Simulation summary

r2SCAN + T-matrix and Boltzmann transport gives Ni$_{\mathrm{i}}$ in cubic BAs (#216) (charge state 0, 1×10²⁰ defects per cm³) (remark: this method missed its lab check; rough, as an atom is too loosely held to be harmonic) a relative lowering of the 300 K lattice thermal conductivity of 84 % and an excess thermal resistivity at 300 K of 3.7 m K/kW.

r²SCAN gives an In atom (bonded to 5 O; to 6 O without the defect; 2.46 Å from the defect) at an O vacancy (charge +2; the missing O was bonded to 2 In and 2 Zn; nearest metals Zn at 2.3 Å, In at 2.5 Å, Zn at 2.6 Å, In at 3.1 Å and In at 3.3 Å) in In-Ga-Zn oxide (amorphous, 4:2:3 metal atomic ratio) (remark: such values missed their lab check, which had only other elements; a learned potential made the glass) a ¹¹⁵In NMR quadrupolar coupling parameter C_Q of 322 MHz and a quadrupolar asymmetry parameter η$_Q$ of 0.32.

transition-state theory on ωB97M-V//r2SCAN+rVV10 gives the reaction [C4H10O3P]* + Ru(tmm)(CO)3 → [C4H10O3P]Ru(tmm)(CO)2* + CO (Ru(tmm)(CO)3 = tricarbonyl(trimethylenemethane)ruthenium) at a full inhibitor layer of butylphosphonic acid (bound by BuPO3H2 + OH* → PC4H10O3* + H2O; 3.4 per nm²) on amorphous SiO2 with 4.1 OH per nm² (1.45 nm² cell, gas at 10 Pa) (remark: not checked against measurements; an unconfirmed saddle; one patch of a glass that a learned potential made; the slab has a lower form; with estimated vibrations) an Arrhenius activation energy for reaction from the adsorbed state (250 °C) of 1.62 eV, a log10 k$_{fwd}$ (k$_{fwd}$ in s⁻¹, adsorbed reactant) at 250 °C of -3.7, a log10(k_−1/s⁻¹) for the reverse step at 250 °C of 5.6 and a log10 of the reactive uptake coefficient at 250 °C of -15.3.

r2SCAN+rVV10 predicts that the reaction AsH3(g) → AsH2* + H* (dissociative adsorption) at two bonded surface atoms (bare Ge and bare Ge) on H/Si(110) surface, H-covered everywhere but the reaction site (1.25 nm² slab cell) (remark: not checked against measurements) has an E$_{ads}$ before reaction (negative = bound) of -0.68 eV and a reaction energy relative to the separated reactants of -1.91 eV.

ωB97X-D3(BJ) predicts that gaseous Pd(allyl)H (name: (allyl)hydridopalladium) has a Hirshfeld charge of the palladium atom of 0.43 e, a Hirshfeld charge of the allyl group of -0.21 e and a partial charge (Hirshfeld) of the lone H on central Pd of -0.22 e.

PBE0-D3(BJ)/SMD//B3LYP-D4 predicts that the aqueous cleavage of the Si-O bond of Si(OSiH3)(OH)2-OSiH3 (a cluster model of SiO2) by H2O2 (keeping its O-O bond) (3 further explicit waters, etchant at 1 mol/L, associative path) (remark: this method missed its lab check; the change with temperature is unreliable) has a log10(k$_{Eyring}$/s⁻¹) per bond at 80 °C with 1 mol/L etchant of -1.6.

RPBE on r2SCAN+rVV10 geometries gives single Au atom on freestanding graphene with a divacancy whose 4 edge carbons each bind a single H (remark: the same calculation in r2SCAN+rVV10 missed its lab check) an adsorption energy at the most stable site, relative to the isolated atom (positive = bound) of 0.36 eV, a saddle-point energy for permeation relative to the free atom of 2.02 eV, an energy at the most stable site relative to an adatom on the pristine sheet of -0.57 eV and a relative energy of the pass-through transition state (zero: adatom on pristine sheet) of 1.81 eV.

transition-state theory on r2SCAN+rVV10 (no better than guessing on published processes) gives the initial uptake of Mo(CO)6 after the inhibitor CF3COOH (100 Pa; a full layer wherever it stays) on bare Mo(110) surface versus an amorphous Si$_3$N$_4$ surface with 4.3 NH$_2$ per nm² and 4.3 NH per nm² (at 10 Pa precursor) (remark: this method missed its lab check on sticking probabilities; first steps on ideal surfaces, not a film's selectivity; one patch of a glass that a learned potential made; the limits are for a further step that takes 1 s or no time; the slab has a lower form; this approach missed its lab check on selectivity; uptake on Mo(110) is rough; uptake on Si3N4 may be too high) a minimum log10 ratio of the uptake rate on Mo(110) to that on Si$_3$N$_4$ at 150 °C of -4.1, a minimum log10 ratio of the uptake rate on Mo(110) to that on Si$_3$N$_4$ at 250 °C of -6.3, a minimum log10 ratio of the uptake rate on Mo(110) to that on Si$_3$N$_4$ at 350 °C of -7.7, an upper limit of the log10 uptake-rate ratio Mo(110)/Si$_3$N$_4$ at 150 °C of 0.3, an upper limit of the log10 uptake-rate ratio Mo(110)/Si$_3$N$_4$ at 250 °C of -0.5 and an upper limit of the log10 uptake-rate ratio Mo(110)/Si$_3$N$_4$ at 350 °C of -1.0.

r2SCAN+rVV10//rev-vdW-DF2 gives Cl atom transfer from adsorbed SiCl$_3$ to the Si-terminated CoSi$_2$(111) surface, leaving SiCl$_2$* (remark: not checked against measurements) a reaction energy for separately adsorbed reactants and products of -0.09 eV.

r²SCAN predicts that Ir (Fm-3m) (under a constant hydrostatic pressure of 8 GPa, in tension along [100], other stresses relaxed, stress and strain counted from the hydrostatic state) (remark: past the first instability in r2SCAN) has an ε$_{trans}$ along [010] at ε$_{axial}$ = +27.5% of -5.6 %, an ε$_{trans}$ along [010] at ε$_{axial}$ = +30% of -6.0 % and an ε$_{trans}$ along [010] at ε$_{axial}$ = +32.5% of -6.4 %.

r2SCAN + Boltzmann transport with a constant mean free path predicts that LuAuAl intermetallic (#189) (structure optimized with r2SCAN) (remark: this method missed its lab check; so anisotropic that a polycrystal's value can lie far from the mean) has an ordinary Hall coefficient R$_0$ at 295 K in a weak field parallel to a (negative for electron-like carriers) of 1.81 ×10⁻¹⁰ m³/C, a low-field ordinary Hall coefficient R$_H$ at 295 K for B ∥ c of 9.88 ×10⁻¹⁰ m³/C and a direction-averaged initial slope dρ_H/dB of the ordinary Hall resistivity at 295 K (negative if electron-like) of 4.50 ×10⁻¹⁰ m³/C.

r²SCAN gives a Ga atom (bonded to 4 O; 2.57 Å from the defect) at interstitial H (charge -1; as H on metal; nearest metals Ga at 1.7 Å, Ga at 1.8 Å, Ga at 2.6 Å, Ga at 3.2 Å and Ga at 3.4 Å) in amorphous Ga2O3 (remark: not checked against measurements; a learned potential made the glass; usually not the lowest form at this charge; without the cell's charged background, about 0.2 eV higher per unit of positive charge; with the core hole its sign may differ) an initial-state Ga 1s core-level binding energy shift relative to the Ga average in the defect-free film of -0.03 eV and an initial-state Ga 1s core-level binding energy shift relative to the same atom in the defect-free structure of -0.01 eV.

HSE06 on r2SCAN geometries predicts that a Zn atom (bonded to 4 O at 1.93 to 2.03 Å) (the lower in coupling of 2 such) in InGaZnO$_4$ with an amorphous structure (defect-free, melt-quenched sample 8) (remark: such values missed their lab check; a learned potential made the glass) has a QCC C_Q for Zn-67 of -14.7 MHz.

r2SCAN+rVV10 on rev-vdW-DF2 geometries gives an ordered monolayer of the phosphonic acid C11H25O4P (R-PO(OH)2 → RPO3H* + H*, R = 11-hydroxyundecyl, H* on a surface anion) on clean (0001) facet of α-phase Al$_2$O$_3$ (coverage 5.11 molecules nm⁻², 1 per surface cell) (remark: this kind of calculation missed its lab check; such changes were mostly too negative; protons moved, so the layer isn't quite the equation's product; includes a rearrangement of the surface) a vacuum level shift ΔE$_{vac}$ on coating, excluding band bending of -0.77 eV.

r²SCAN predicts that polar orthorhombic (Pca21) Hf0.5Zr0.5O2 with Pb on 6.25% of the cation sites and compensating vacancies on 3.12% of the O sites (stress-free, one quasi-random Hf15Zr15Pb2O62 cell, uniform polarization reversal with the polar and spacer layers swapping roles) (remark: not checked against measurements) has a ferroelectric switching barrier of 66.6 meV per formula unit, an end-point energy difference of the switching path (final minus initial) at fixed dopant arrangement of 53.1 meV per formula unit and a P$_s$ along c (ΔP/2) of 42.1 μC/cm2.

rev-vdW-DF2 with HSE06 band edges gives O$_{\mathrm{N}}$ in beta-Si$_3$N$_4$ (Wyckoff 2c, CN = 3 (Si), d$_{avg}$ = 1.73 Å, μ$_i$ = μ$_i$(elemental phase)) (remark: not checked against measurements) an E$_{form}$ (E$_F$ at midgap) of -0.97 eV and a stable charge state q at midgap E$_F$ of 1 e.